1. diffusion of the pair of substitutional P and a vacancy on Al sites along the Σ5 (310)[001] symmetric tilt grain boundary in CsCl-type RhAl: DFT (r2SCAN) (remark: not checked against measurements) defect formation energy at the boundary minus that of the same defect in bulk RhAl -1.50 eV